Ir₂CuB [Cmcm] by DFT-r2SCAN -> plasma frequency 5.00 eV, rms Fermi velocity 4.24 ×10⁵ m/s, resistivity times mean free path 9.91 ×10⁻¹⁶ Ω m², lowest plasma frequency 3.73 eV, highest plasma frequency 6.19 eV, resistivity times mean free path along best axis 6.98 ×10⁻¹⁶ Ω m²
MgV<sub>4</sub>Ru<sub>5</sub> [P4/mmm, tetragonal] by DFT-r2SCAN -> plasma frequency 3.66 eV, rms Fermi velocity 3.07 ×10⁵ m/s, resistivity times mean free path 13.4 ×10⁻¹⁶ Ω m², lowest plasma frequency 1.59 eV, highest plasma frequency 4.33 eV, resistivity times mean free path along best axis 9.44 ×10⁻¹⁶ Ω m²
ScZr [Pmmn, orthorhombic] by DFT-r2SCAN -> plasma frequency 3.27 eV, rms Fermi velocity 2.69 ×10⁵ m/s, resistivity times mean free path 13.4 ×10⁻¹⁶ Ω m², lowest plasma frequency 2.83 eV, highest plasma frequency 3.64 eV, resistivity times mean free path along best axis 10.9 ×10⁻¹⁶ Ω m²
ScMgTi [P4/nmm, tetragonal] by DFT-r2SCAN -> plasma frequency 2.26 eV, rms Fermi velocity 2.43 ×10⁵ m/s, resistivity times mean free path 28.4 ×10⁻¹⁶ Ω m², lowest plasma frequency 1.73 eV, highest plasma frequency 2.49 eV, resistivity times mean free path along best axis 24.7 ×10⁻¹⁶ Ω m²
BaSr<sub>2</sub> [Cmcm, orthorhombic] by DFT-r2SCAN -> plasma frequency 1.26 eV, rms Fermi velocity 2.65 ×10⁵ m/s, resistivity times mean free path 95.5 ×10⁻¹⁶ Ω m², lowest plasma frequency 0.92 eV, highest plasma frequency 1.67 eV, resistivity times mean free path along best axis 58.9 ×10⁻¹⁶ Ω m²
Ti3Pd5 [Ibam] by DFT-r2SCAN -> plasma frequency 2.56 eV, rms Fermi velocity 2.39 ×10⁵ m/s, resistivity times mean free path 19.6 ×10⁻¹⁶ Ω m², lowest plasma frequency 2.30 eV, highest plasma frequency 2.99 eV, resistivity times mean free path along best axis 14.1 ×10⁻¹⁶ Ω m²
Ca<sub>4</sub>Bi<sub>2</sub>N [I4/mmm, tetragonal] by r2SCAN+rVV10 -> plasma frequency 2.46 eV, rms Fermi velocity 3.92 ×10⁵ m/s, resistivity times mean free path 33.7 ×10⁻¹⁶ Ω m², lowest plasma frequency 2.12 eV, highest plasma frequency 2.61 eV, resistivity times mean free path along best axis 29.8 ×10⁻¹⁶ Ω m²
Ca<sub>6</sub>Ag<sub>5</sub>Sb [Immm, orthorhombic] by DFT-r2SCAN -> plasma frequency 3.54 eV, rms Fermi velocity 5.18 ×10⁵ m/s, resistivity times mean free path 22.0 ×10⁻¹⁶ Ω m², lowest plasma frequency 2.84 eV, highest plasma frequency 3.92 eV, resistivity times mean free path along best axis 18.4 ×10⁻¹⁶ Ω m²
Y<sub>5</sub>In<sub>3</sub>Al [P6<sub>3</sub>/mcm, hexagonal] by DFT-r2SCAN -> plasma frequency 1.90 eV, rms Fermi velocity 2.49 ×10⁵ m/s, resistivity times mean free path 37.9 ×10⁻¹⁶ Ω m², lowest plasma frequency 1.52 eV, highest plasma frequency 2.49 eV, resistivity times mean free path along best axis 23.1 ×10⁻¹⁶ Ω m²
Ta<sub>7</sub>Ir [Pm-3, cubic] by DFT-r2SCAN -> plasma frequency 3.86 eV, rms Fermi velocity 3.33 ×10⁵ m/s, resistivity times mean free path 11.9 ×10⁻¹⁶ Ω m²
Y<sub>3</sub>Co<sub>2</sub>In<sub>3</sub> [Amm2, orthorhombic] by DFT-r2SCAN -> plasma frequency 2.40 eV, rms Fermi velocity 2.82 ×10⁵ m/s, resistivity times mean free path 28.0 ×10⁻¹⁶ Ω m², lowest plasma frequency 1.62 eV, highest plasma frequency 3.41 eV, resistivity times mean free path along best axis 15.8 ×10⁻¹⁶ Ω m²
Sc<sub>9</sub>MgIn<sub>2</sub> [P4/mmm, tetragonal] by DFT-r2SCAN -> plasma frequency 2.51 eV, rms Fermi velocity 2.76 ×10⁵ m/s, resistivity times mean free path 23.7 ×10⁻¹⁶ Ω m², lowest plasma frequency 2.08 eV, highest plasma frequency 2.70 eV, resistivity times mean free path along best axis 20.8 ×10⁻¹⁶ Ω m²
Mg5NiAg [P4/mmm] by DFT-r2SCAN -> plasma frequency 6.72 eV, rms Fermi velocity 8.78 ×10⁵ m/s, resistivity times mean free path 10.1 ×10⁻¹⁶ Ω m², lowest plasma frequency 6.68 eV, highest plasma frequency 6.82 eV, resistivity times mean free path along best axis 10.0 ×10⁻¹⁶ Ω m²
ScTiCoIr [F-43m] by DFT-r2SCAN -> plasma frequency 3.29 eV, rms Fermi velocity 4.34 ×10⁵ m/s, resistivity times mean free path 20.6 ×10⁻¹⁶ Ω m², spin polarisation of current 82 %
LaMnSi<sub>2</sub> [P2<sub>1</sub>/m, monoclinic] by DFT-r2SCAN -> plasma frequency 2.16 eV, rms Fermi velocity 2.67 ×10⁵ m/s, resistivity times mean free path 30.0 ×10⁻¹⁶ Ω m², lowest plasma frequency 1.85 eV, highest plasma frequency 2.46 eV, resistivity times mean free path along best axis 24.6 ×10⁻¹⁶ Ω m²
TiRh2Pd [P4/mmm] by DFT-r2SCAN -> plasma frequency 5.40 eV, rms Fermi velocity 4.68 ×10⁵ m/s, resistivity times mean free path 8.28 ×10⁻¹⁶ Ω m², lowest plasma frequency 5.12 eV, highest plasma frequency 5.53 eV, resistivity times mean free path along best axis 7.89 ×10⁻¹⁶ Ω m²
CrPdAu<sub>6</sub> [P4/mmm, tetragonal] by DFT-r2SCAN -> plasma frequency 5.17 eV, rms Fermi velocity 7.53 ×10⁵ m/s, resistivity times mean free path 15.1 ×10⁻¹⁶ Ω m², lowest plasma frequency 4.24 eV, highest plasma frequency 5.58 eV, resistivity times mean free path along best axis 13.5 ×10⁻¹⁶ Ω m²
Hf<sub>4</sub>InAsN<sub>2</sub> [P-6m2, hexagonal] by DFT-r2SCAN -> plasma frequency 3.35 eV, rms Fermi velocity 4.52 ×10⁵ m/s, resistivity times mean free path 21.3 ×10⁻¹⁶ Ω m², lowest plasma frequency 2.80 eV, highest plasma frequency 3.59 eV, resistivity times mean free path along best axis 19.3 ×10⁻¹⁶ Ω m²
Sr<sub>3</sub>Ga<sub>2</sub>Al<sub>4</sub> [P-6m2, hexagonal] by DFT-r2SCAN -> plasma frequency 2.19 eV, rms Fermi velocity 3.86 ×10⁵ m/s, resistivity times mean free path 44.7 ×10⁻¹⁶ Ω m², lowest plasma frequency 1.13 eV, highest plasma frequency 2.56 eV, resistivity times mean free path along best axis 33.5 ×10⁻¹⁶ Ω m²
Ti<sub>2</sub>TaZn [P4/mmm, tetragonal] by DFT-r2SCAN -> plasma frequency 3.05 eV, rms Fermi velocity 2.96 ×10⁵ m/s, resistivity times mean free path 17.4 ×10⁻¹⁶ Ω m², lowest plasma frequency 1.61 eV, highest plasma frequency 3.55 eV, resistivity times mean free path along best axis 13.1 ×10⁻¹⁶ Ω m²
CuGa<sub>2</sub>Se<sub>4</sub> [I-42m, tetragonal] by DFT-r2SCAN -> plasma frequency 2.64 eV, rms Fermi velocity 3.33 ×10⁵ m/s, resistivity times mean free path 24.3 ×10⁻¹⁶ Ω m², lowest plasma frequency 1.82 eV, highest plasma frequency 2.97 eV, resistivity times mean free path along best axis 20.0 ×10⁻¹⁶ Ω m²
MnCuZnGa [Pmmm, orthorhombic] by DFT-r2SCAN -> plasma frequency 4.73 eV, rms Fermi velocity 6.67 ×10⁵ m/s, resistivity times mean free path 15.5 ×10⁻¹⁶ Ω m², lowest plasma frequency 4.20 eV, highest plasma frequency 5.32 eV, resistivity times mean free path along best axis 12.7 ×10⁻¹⁶ Ω m²
Mg<sub>2</sub>Rh<sub>5</sub>AuB<sub>2</sub> [P4/mbm, tetragonal] by DFT-r2SCAN -> plasma frequency 4.38 eV, rms Fermi velocity 4.97 ×10⁵ m/s, resistivity times mean free path 13.7 ×10⁻¹⁶ Ω m², lowest plasma frequency 2.26 eV, highest plasma frequency 6.88 eV, resistivity times mean free path along best axis 5.91 ×10⁻¹⁶ Ω m²
ThRuGa<sub>2</sub> [P2<sub>1</sub>/m, monoclinic] by DFT-r2SCAN -> plasma frequency 3.08 eV, rms Fermi velocity 4.10 ×10⁵ m/s, resistivity times mean free path 22.7 ×10⁻¹⁶ Ω m², lowest plasma frequency 2.51 eV, highest plasma frequency 3.59 eV, resistivity times mean free path along best axis 17.1 ×10⁻¹⁶ Ω m²